Simulation summary

Q: What does HSE06 on r2SCAN geometries give for an O atom (bonded to 3 In at 2.11 to 2.13 Å) in amorphous In-Zn mixed oxide with a molar In-to-Zn ratio of 2:1 (pristine, quenched model 8) (remark: such values missed their lab check; a learned potential made the glass)?
A: The C_Q (e²qQ/h) of ¹⁷O is 3.32 MHz.

Q: What does r2SCAN+rVV10 give for initially bare Ag(111), after adsorbing 6.9 N per nm² (0.86 nm² cell) (remark: a rebuilt layer, which a real surface needn't reach)?
A: The mean Bader charge before modification of surface Ag bonded to 1 N of the added atoms is 0.02 e, the mean net atomic charge (Bader) after modification, surface Ag with 1 added N neighbors is 0.17 e, the ⟨d(Ag–Ag)⟩ of the intact back bonds before modification for surface Ag bonded to 1 of the added N atoms is 2.880 Å and the mean Ag–Ag back-bond length after modification, intact back bonds of surface Ag bonded to 1 added N is 2.914 Å.

Q: What does r2SCAN meta-GGA give for trigonal intermetallic Ni2Al3 (P-3m1, no. 164) (D5₁₃, shear plane (11-20), shear direction [0001], other five stress components held at zero) (remark: the indices depend on the axes' setting, which may be turned 180° about c from the usual one)?
A: The d(Al–Al) (most elongated Al–Al bond, shear strain γ = 0%) is 2.723 Å, the d(Al–Al) (most elongated Al–Al bond, shear strain γ = 1.4%) is 2.741 Å, the d(Al–Al) (most elongated Al–Al bond, shear strain γ = 3.5%) is 2.769 Å, the d(Al–Al) (most elongated Al–Al bond, shear strain γ = 7%) is 2.820 Å, the d(Al–Al) (most elongated Al–Al bond, shear strain γ = 10.5%) is 2.876 Å and the d(Al–Al) (most elongated Al–Al bond, shear strain γ = 14%) is 2.939 Å.

Task: estimate the r2SCAN+rVV10 result for the removal of one surface atom as TaCl5(g) on Ta(110) + 9.8 Cl/nm² (adsorbed on the bare surface) (lateral cell area of 0.92 nm²) (remark: not checked against measurements; an upper bound).
Answer: minimum removal energy over the sites sampled, any ligands coming from the surface 8.70 eV

Task: estimate the PBE0-D3(BJ)//ωB97X-D3(BJ) result for Rh(Me-amd)(CO)2 + H2S → RhH(Me-amd)(SH)(CO)2 (oxidative addition, gas phase) (Me-amd: N,N'-dimethylacetamidinate) (remark: the same calculation in ωB97M-V missed its lab check on activation energies).
Answer: H(TS) − H(separated reactants) at 298 K on the singlet (S = 0) surface 60.0 kJ mol⁻¹

Task: estimate the DD-RSH-CAM result for C on S's site in 2H-MoS2 (P63/mmc).
Answer: zero-phonon line for hole capture in charge state -1 0.69 eV, relaxation energy for hole capture in charge state -1 0.09 eV, avg. phonon energy (h⁺ capture at q = -1) 58 meV, lower bound on the Huang–Rhys factor S for hole capture in charge state -1 1.5, classical hole capture barrier (q = -1) 1.02 eV and luminescence band maximum for radiative capture of a hole by the defect with charge -1 0.60 eV

Q: What does transition-state theory on HSE06-D3(BJ)//r2SCAN+rVV10 give for the reaction N-Ta(NH2)2(NMe2)2* + NH3 → N-Ta(NH2)3(NMe2)* + HNMe2 (co-reactant's ligand exchange; following N-H* + Ta(NMe2)5 → N-Ta(NMe2)4* + HNMe2 and then N-Ta(NMe2)4* + NH3 → N-Ta(NH2)(NMe2)3* + HNMe2 and then N-Ta(NH2)(NMe2)3* + NH3 → N-Ta(NH2)2(NMe2)2* + HNMe2; the grafted Ta is bonded to one NH of the surface) on β-Si3N4(0001) with NH2 at 6.0 × 10¹⁴ cm⁻² and NH at 6.0 × 10¹⁴ cm⁻² (periodic cell with a 1.50 nm² cross section) (remark: r2SCAN+rVV10 missed its lab check on barriers)?
A: The log10 of the barrier-crossing rate in s⁻¹ per vacant site from the gas phase at 100 °C and 1 Torr is -4.1, the log10 of the barrier-crossing rate in s⁻¹ per vacant site from the gas phase at 200 °C and 1 Torr is -2.8, the log10 of the barrier-crossing rate in s⁻¹ per vacant site from the gas phase at 300 °C and 1 Torr is -2.0, the log10 of the barrier-crossing rate in s⁻¹ per vacant site from the gas phase at 400 °C and 1 Torr is -1.3, the lg(k/s⁻¹) for passage over the barrier from the adsorbed state at 100 °C is 0.7 and the lg(k/s⁻¹) for passage over the barrier from the adsorbed state at 200 °C is 2.9.

Task: estimate the r2SCAN meta-GGA result for the Mo–P complex (Mo_W–P_Se) in 2H-tungsten diselenide (P6_3/mmc, no. 194) (2H polytype, at the measured lattice, charge 0, Cs symmetry, local vibrational mode: the 2nd highest of 3, mainly a stretch of W-P).
Answer: KE(defect P)/KE(mode) 0.86, squared amplitude of the normalized mass-weighted eigenvector on a W atom 2.40 Å from the defect P 0.09, squared amplitude of the normalized mass-weighted eigenvector on a Mo atom 2.40 Å from the defect P 0.02 and polar angle θ of the displacement relative to c (defect P) 60 °

Q: What does binary-encounter-Bethe (BEB) theory on G0W0 levels//ωB97X-D3(BJ) give for gaseous ZnCpMe (name: (cyclopentadienyl)(methyl)zinc) (remark: not checked against measurements)?
A: The total ionisation cross section σ_ion for 10 eV electrons is 0.422 Å², the total ionisation cross section σ_ion for 12 eV electrons is 1.32 Å², the total ionisation cross section σ_ion for 15 eV electrons is 3.11 Å², the total ionisation cross section σ_ion for 20 eV electrons is 6.77 Å², the total ionisation cross section σ_ion for 30 eV electrons is 12.2 Å² and the total ionisation cross section σ_ion for 50 eV electrons is 16.8 Å².

Q: What does r2SCAN on HSE06 geometries give for the Mg–S complex (Mg_Al–S_N) in 2H-aluminum nitride (charge +1, spin 1/2, about Cs symmetry, nucleus: Al with 4 N at 1.87 to 1.90 Å, 1.9 Å from the atom with the most spin, mean of 2 alike) (remark: the isotropic part lacks core polarization)?
A: The a_iso(²⁷Al) is -24.7 MHz and the ²⁷Al anisotropic hyperfine constant b (A∥ = a + 2b) is 0.49 MHz.

Q: What does transition-state theory on r2SCAN+rVV10 give for an adsorbed Pt monomer on compressively strained Al(111) (1.5%, biaxial) (remark: not checked against measurements; only a scale, as the barrier is under 3 kT)?
A: The surface-diffusion hop rate per path, lowest-barrier direction, 250 °C is 2.6e+11 s⁻¹ and the surface-diffusion hop rate per path, lowest-barrier direction, 400 °C is 4.3e+11 s⁻¹.

Task: estimate the DFT-LDA result for an AP-stacked heterobilayer of GaSe-structured AlS over HfS2 with the AbC AccA stacking sequence (stacking notation starts at the bottom, capitals mark anions, common in-plane lattice imposed on the layers) (remark: not checked against measurements).
Answer: computed electronic band gap 0.84 eV

Task: estimate the r2SCAN meta-GGA result for the P vacancy at the P-core Lomer dislocation in cubic InP (indium phosphide) (F-43m, no. 216) (Burgers vector 1/2⟨110⟩, line along ⟨110⟩, glide plane (001), core structure: 5/7 ring, one defect per 16.7 Å of line) (remark: not checked against measurements; the crystal between the cell's cores is strongly sheared).
Answer: +1/-1 charge-state transition energy in the bulk crystal, away from the dislocation, referenced to the bulk valence band edge 0.76 eV

Task: estimate the r2SCAN molecular dynamics result for one impact of a neutral 25 eV Xe atom on rearranged form of amorphous SiO2 with F (incident along the normal, on a line that passes 0.56 Å from F 1.4 Å below the top and 0.92 Å from Si 2.3 Å below the top, slab at 0 K, depths below the host's highest atom, negative above it) (remark: the total energy wasn't well conserved; one trajectory, not a mean; a learned potential made the glass).
Answer: slab kinetic energy at 85 fs 7.62 eV, slab kinetic energy at 191.8 fs 6.80 eV, slab kinetic energy at 317.8 fs 5.00 eV, slab kinetic energy at 473.8 fs 3.60 eV, slab kinetic energy at 590.8 fs 2.40 eV and slab kinetic energy at 632.8 fs 2.27 eV

Task: estimate the RPBE//rev-vdW-DF2 result for the reaction Ru(C2H5)Cp(CO)2* → Ru(C2H5)Cp(CO)* + CO* on Ru(0001) precovered with 10.1 O per nm² (1.59 nm² cell).
Answer: coverage-induced shift of the transition-state energy from its clean-surface value, both relative to the gas phase 2.02 eV

Task: estimate the transition-state theory on RPBE with PBEsol's prefactor result for Zn_1 on Ti(0001) (remark: the same calculation in r2SCAN+rVV10 missed its lab check on barriers; only a scale, as the barrier is under 3 kT).
Answer: surface-diffusion hop rate per path, lowest-barrier direction, 250 °C 2.7e+11 s⁻¹ and surface-diffusion hop rate per path, lowest-barrier direction, 400 °C 4.4e+11 s⁻¹